Simulation summary

Compound	Space group	Case	Functional	Remark	Result
Bi4PdRh	P4/mmm, No. 123	lead on the bismuth site, site fraction 1/16	PBEsol	-	density of states within about 0.4 eV of the Fermi level 0.496 states/eV per atom
Zn5Zr4Ca	P4/mmm, No. 123	(101)-oriented surface, slab thickness = 9.9 Å	HSE06	doubtful: it includes the strain energy of another functional's geometry	surface energy 1.7 J/m²
Ni2Co4WMo	Cmmm, No. 65	-	PBEsol	-	bulk modulus 288 GPa
ScZr8	P6/mmm	-	PET-MAD-S 1.6 (machine-learned potential)	-	volume 23 Å³ per atom
NiNbGe	Pnma, No. 62	(010)-oriented surface, slab thickness = 3.7 Å	r2SCAN+rVV10	-	surface energy 2.4 J/m²
Na2KSbCl6	R3, No. 146	cadmium on the sodium site (site 1 of 2), site fraction 1/8	MACE-MPA-0 (machine-learned potential)	-	substitution energy 2.0 eV
BaTiNiAs2	-	(100) film, about 12 Å thick	HISS	doubtful	electron affinity 3.2 eV
Pt3PdK4Rb2Cs2Te8	P1, No. 1	-	HSE06	-	calculated band gap 1.5 eV
Fe3Si4	C2/m, No. 12	(001)-oriented surface, slab thickness = 4.4 Å	r²SCAN	-	density of states within about 0.2 eV of the Fermi level 0.519 states/eV per atom; spin polarisation near the Fermi level -49.37 %; largest spin moment on one atom 1.956 μB
CrMo2WN4	P-6m2, No. 187	-	r²SCAN	-	volume 10 Å³ per atom
WTaTi	P3m1, No. 156	manganese on the tantalum site, site fraction 1/9	r²SCAN	-	lattice constant a 4.511 Å; lattice constant c 2.806 Å; mean distance from the doped site to its 14 nearest neighbours 2.917 Å; change in volume per atom -1.836 %
CuPd2Hf	I4/mmm, No. 139	(100)-oriented surface, slab thickness = 7.9 Å	HISS+SOC	-	calculated band gap 0.0 eV
PtLaSi2	C2/c, No. 15	nickel on the silicon site (3-fold site), site fraction 1/16	PBEsol	-	density of states within about 0.4 eV of the Fermi level 0.426 states/eV per atom
HCrO2	Cc, No. 9	neutral chromium vacancy defect, 32-atom supercell, elemental reference states	r2SCAN+rVV10	-	formation energy 6.5 eV
Li2H6PtO6	P-3	-	HSE06+D3(BJ)	-	calculated widest gap near the Fermi level 4.446 eV; calculated gap between filled and empty levels 4.446 eV
Zn2BeSTe2	P6_3mc, No. 186	(10-10)-oriented surface, slab thickness = 6.9 Å	SOGGA	-	ionization potential 5.0 eV
Ni2SrAs2O8	R-3, No. 148	nitrogen on the oxygen site (4-fold site), site fraction 1/32	r²SCAN	-	lattice constant a 4.931 Å; lattice constant c 22.39 Å; mean distance from the doped site to its nearest neighbour 1.757 Å; change in volume per atom 0.427 %
Ti2PbBaO6	Amm2, No. 38	neutral titanium vacancy defect, supercell of 30 atoms	ωB97X	-	calculated gap between filled and empty levels 5.798 eV
ScY3O6	R-3, No. 148	sulfur on the oxygen site (site 1 of 2), 8.33% S-doped	mBJ	-	calculated widest gap near the Fermi level 5.037 eV; calculated gap between filled and empty levels 5.037 eV
AlPd2Y2	P4/mbm, No. 127	(100)-oriented surface, slab thickness = 11.1 Å	HSE06	-	density of states within about 0.2 eV of the Fermi level 0.471 states/eV per atom
GeSi3C3Sn	Amm2, No. 38	(010)-oriented surface, slab thickness = 6.9 Å	HSE06	-	calculated band gap 0.0 eV
W3Ti2C2N3	P3m1, No. 156	fluorine on the carbon site (next to 6 W), site fraction 1/8	r²SCAN	doubtful: the result may have an error that comes from the set-up or the analysis	mean distance from the doped site to its 6 nearest neighbours 2.291 Å
VMo3SeTe7	P3m1, No. 156	bromine on the tellurium site (site 6 of 7), site fraction 1/21	r²SCAN	doubtful: it includes the strain energy of another functional's geometry	substitution energy -0.7 eV
RhCaSi	P4/nmm, No. 129	arsenic on the silicon site, site fraction 1/8	BEEF-vdW	-	density of states within about 0.4 eV of the Fermi level 0.539 states/eV per atom
Ce2N2Se	P-3m1	(10-11) surface, 6.1 Å film	HSE06	-	surface energy 1.2 J/m²
Zr2CuNaF11	P-1, No. 2	neutral argon interstitial, supercell of 30 atoms	PBEsol+DMFT	-	largest lasting moment of a d shell in the paramagnet 0.974 μB; largest instantaneous moment of a d shell 0.990 μB
KZnP	P63/mmc	-	HSE06	-	calculated band gap 1.6 eV
CaSi2	I4_1/amd, No. 141	strontium on the calcium site, site fraction 1/18	LDA	-	density of states within about 0.4 eV of the Fermi level 0.289 states/eV per atom
Pb2Ge5Se5Te2	Imm2, No. 44	-	SCAN+rVV10	doubtful: it includes the strain energy of another functional's geometry	formation energy -0.2 eV per atom
BaLi2SiTe4	I-42m, No. 121	(100)-oriented surface, slab thickness = 11.2 Å	HSEsol	-	calculated band gap 1.9 eV
PuSrO4	R-3m, No. 166	neutral oxygen vacancy defect (10-fold site), 24-atom supercell, elemental reference states	PBEsol	-	formation energy 0.4 eV
La3Ag2Al7	R-3m	-	PBEsol	-	density of states within about 0.4 eV of the Fermi level 0.418 states/eV per atom